1. Al3FeTi2 [P6_3/mmc, #194], neutral Ti-site vacancy (V_Ti), 36-atom simulation cell: SOGGA (remark: doubtful: the result may owe much to the strain of another method's geometry) average DOS within approximately ±0.4 eV of the Fermi level 0.999 states/eV per atom
2. Au2TbSi2 [I4/mmm, #139]: BEEF-vdW average DOS within approximately ±0.4 eV of the Fermi level 1.159 states/eV per atom, spin polarization near the Fermi level -77.72 %, max. atomic spin moment ms 5.595 μ_B; vs measured: ordered moment 8.7 μB (for Tb)
3. In2PdCa (001) [Cmcm, #63], slab thickness = 7.7 Å: LDA (VWN) (remark: doubtful) average DOS within approximately ±0.2 eV of the Fermi level 0.629 states/eV per atom
4. AlB4N5 [Imm2, #44], As atom occupying a N lattice site (As_N) (next to 3 B), 1-in-25 replacement: LDA calculated maximum gap around the Fermi energy 2.686 eV, calculated energy of the lowest unoccupied state relative to the highest occupied state 2.686 eV
5. Cd2GeAs4 [Pnma, #62], In atom occupying a Cd lattice site (In_Cd), 1-in-8 replacement: HSE06 (remark: doubtful) substitution energy 0.7 eV
6. Zn7NiCa2 [P-4m2, #115], neutral Zn-site vacancy (V_Zn) (site 1 of 5), 30-atom supercell, referenced to the pure elements: HSE06 (remark: doubtful: it includes the strain energy of another functional's geometry) energy of formation -0.2 eV
7. Zn20Fe2Ti [Fd-3m, #227]: SCAN calculated Eg 0.0 eV
8. Ti2PbO5 [Pmmn, #59], neutral O-site vacancy (V_O) (2-fold site), 32-atom supercell, referenced to the pure elements: HSE06 energy of formation 5.5 eV
9. Pb7S2Se2Te3 (110) [P-1, #2], slab thickness = 8.5 Å: HISS+SOC calculated Eg 1.0 eV
10. Ag3Pt [R-3m, #166]: PBEsol softest optical mode frequency at q = 0 (negative if unstable) 48.62 cm^-1
11. CrSeBr [Pmmn]: r²SCAN+rVV10 average volume per atom 24 Å3/atom
12. AlWTi2 [Fm-3m, #225]: r²SCAN+SOC (remark: doubtful: the average over energy may be far from the value at the Fermi level itself, and can even change the other way) average DOS within approximately ±0.4 eV of the Fermi level 0.602 states/eV per atom